Q: What does r²SCAN+DMFT at 600 K with a fixed double counting give for monoclinic Na2Ni2Co3AlO12 (space group No. 12) (double counting: fixed, bands: r2scan, kelvin: 600) (remark: with mostly assumed scattering)?
A: The electronic contribution to the thermal conductivity of the paramagnetic phase at 600 K (DMFT) is 1.3 W/mK.

Q: What does r²SCAN give for the (100) surface of GeSb4SiO7(BO3)2 (space group P1)?
A: The γ_surf is 0.36 J m⁻².

Q: What does HSE06+D3 give for SrCu2O4 (space group Fmmm)?
A: The average volume per atom is 13.5 Å³ per atom.

Q: What does G0W0 from HSE06 (with r²SCAN's spin-orbit coupling added) give for Ba2Ge (space group Fm-3m) (start: HSE06)?
A: The smallest direct quasiparticle gap from G0W0 on top of HSE06, including SOC is 0.54 eV and the difference between the lowest direct and fundamental band gaps (E_dir − Eg) from G₀W₀ on top of HSE06, including SOC is 0.00 eV.

Q: What does r²SCAN give for NaBaMgGaS4 (space group I-4)?
A: The εs is 9.7.

Task: estimate the r²SCAN+U result for orthorhombic Li5CuO3 (space group No. 44).
Answer: magnetization M 0.00 μB per atom

When BaThO3 (phase not stated) is measured, the density is 7.66 g/cm³.
Task: estimate the HSE06 result for rhombohedral BaThO3 (space group No. 161).
Answer: calculated minimum direct energy gap 5.30 eV, volumetric mass density 7.58 g/cc and E_hull (compound itself excluded from the hull) 19 meV atom⁻¹

Q: What does r²SCAN give for monoclinic As2Se (space group No. 12) (remark: only rough, in a semimetal)?
A: The principal plasma energy ratio ħω_p,mid/ħω_p,max is 0.97.

Task: estimate the r²SCAN, from the optical spectrum result for SrCaF (space group P4/nmm).
Answer: Drude plasma energy ħω_p 1.72 eV

Q: What does HSE06 give for orthorhombic Si2ON2 (space group No. 41) (temperature: 300)?
A: The κL,c (300 K, BTE, HSE06) is 81.95 W/mK.

Task: estimate the r²SCAN result for monoclinic Pt2SnO6 (space group No. 6).
Answer: magnetization M 0.00 μB per atom

Task: estimate the r²SCANh, of the electrons alone, at long wavelengths result for monoclinic MgTiO2F2 (space group No. 7).
Answer: Δn 0.278 and refractive index 1.853